Simulation summary

## ordered W0.75Mo0.25S1.25Te0.75 (Pm)
r2SCAN+D3(BJ) results
a: 5.695 Å
cell parameter along the b axis: 3.296 Å
c: 13.21 Å

## Ba2Cu4Zn5 (C2/m), Pt substituting for Cu (next to 2 Cu and 4 Zn), 12.5% Pt
r2SCAN results
a: 12.98 Å
cell parameter along the b axis: 5.541 Å
c: 7.963 Å
avg. dopant–NN distance (6 neighbors): 2.563 Å
relative variation of the volume per atom: 1.760 %

## Ca3Sc3ZnS8 (R-3m)
r2SCAN results
a: 7.533 Å
c: 19.17 Å

## beta-PbO2, Mg atom occupying a Pb lattice site (Mg_Pb), 1/8 substitution
r2SCAN results
a: 4.965 Å
c: 3.373 Å
avg. dopant–NN distance (6 neighbors): 2.100 Å
relative variation of the volume per atom: -1.733 %

## TiAg2Al9 (P4/mmm)
r2SCAN results
a: 3.963 Å
c: 12.37 Å

## Ag3Al, (11-20)-oriented film, thickness: approx. 9 Å
PBEsol results
a: 5.005 Å
cell parameter along the b axis: 9.033 Å
mean nearest-neighbour distance: 2.695 Å
thickness between the outermost atoms: 7.173 Å

## FeCo3Ga2 (P4/mmm)
r2SCAN results
remark: doubtful
a: 2.878 Å
c: 8.429 Å
calculated density: 8.852 g cm⁻³

## Ir3NiSi2 (P-4m2)
r2SCAN results
a: 3.914 Å
c: 5.550 Å